Computed values

formula & case & functional & remark & barrier height from the adsorbed reactant to the transition state [eV] \\
\hline
the reaction Ir(hfac)(CO)2* → Ir(hfac)(CO)* + CO* on Ir(211) precovered with 7.7 CO per nm² & 1.82 nm² cell, hfac: hexafluoroacetylacetonate & r2SCAN+rVV10//rev-vdW-DF2 & the same calculation in rev-vdW-DF2 missed its lab check on clean surfaces' barriers; it may split as it lands & 0.17 \\